Computed values

* Cu3NS4 (I-42m): PBEsol average DOS within approximately ±0.2 eV of the Fermi level 0.331 states/eV per atom
* Ti7Te (Fm-3m), on the lattice of Zr7Te: PBEsol average DOS within approximately ±0.2 eV of the Fermi level 1.867 states/eV per atom, spin polarisation near the Fermi level -0.14 %, max. atomic spin moment m_s 0.202 μB
* ordered In0.25Ga0.25Al0.5Sb (P222): WC average DOS within approximately ±0.2 eV of the Fermi level 0.371 states/eV per atom
* PtNb2S4Se2 (C2/m), -2.4% biaxial strain in the (010) plane: r²SCAN+D3(BJ) average DOS within approximately ±0.2 eV of the Fermi level 0.163 states/eV per atom, elastic strain energy 9.492 meV per atom, mean biaxial stress (tension positive) -3.352 GPa
* ordered Zr0.5Ti0.5SnSe (P4mm), at 4 GPa: HSE06 average DOS within approximately ±0.2 eV of the Fermi level 0.211 states/eV per atom
* RuPd3Ni2Si3 (Amm2): rVV10 average DOS within approximately ±0.2 eV of the Fermi level 0.497 states/eV per atom
* FeIrPt6 (I4/mmm), -1% biaxial strain in the (001) plane: r2SCAN average DOS within approximately ±0.2 eV of the Fermi level 0.704 states/eV per atom, spin polarisation near the Fermi level 8.05 %, max. atomic spin moment m_s 3.505 μB, elastic strain energy 3.632 meV per atom, mean biaxial stress (tension positive) -4.013 GPa
* ordered Hf0.5Ti2.5C2 (P3m1): HSE06 average DOS within approximately ±0.2 eV of the Fermi level 0.214 states/eV per atom
* SrMg2InGe (I4mm): PBEsol+D3(BJ) average DOS within approximately ±0.2 eV of the Fermi level 0.281 states/eV per atom
* Ta3Pd2PtIn3 (P-62m): TASK average DOS within approximately ±0.2 eV of the Fermi level 0.551 states/eV per atom
* HfCuSi2 (P4/nmm): HSE06 (remark: doubtful: the k-mesh, or the interpolation on it, may be too coarse) average DOS within approximately ±0.2 eV of the Fermi level 0.301 states/eV per atom
* TiV2W (Immm), -2% biaxial strain in the (100) plane: vdW-DF3-opt2 average DOS within approximately ±0.2 eV of the Fermi level 1.402 states/eV per atom, avg. Fermi velocity v_F 3.054 10⁵ m/s
* CoPd3 (P4/nmm), on the lattice of CoNi3: PBEsol average DOS within approximately ±0.2 eV of the Fermi level 1.179 states/eV per atom, spin polarisation near the Fermi level 0.07 %, modulus of rigidity (Hill average) 188.8 GPa, Hill Young's modulus E_H 519.4 GPa, C11 1100 GPa, C12 413.4 GPa
* Zr4N (Pm-3m): r2SCAN average DOS within approximately ±0.2 eV of the Fermi level 0.794 states/eV per atom, modulus of rigidity (Hill average) 72.97 GPa, Hill Young's modulus E_H 185.9 GPa, C11 208.0 GPa, C12 101.7 GPa, C44 90.21 GPa
* BaRh3Sn2 (P6/mmm), -1% biaxial strain in the (11-20) plane: HSE06 average DOS within approximately ±0.2 eV of the Fermi level 0.239 states/eV per atom, mean biaxial stress (tension positive) -2.583 GPa
* PdPt2CoGe2 (P-6m2): MS1 average DOS within approximately ±0.2 eV of the Fermi level 0.527 states/eV per atom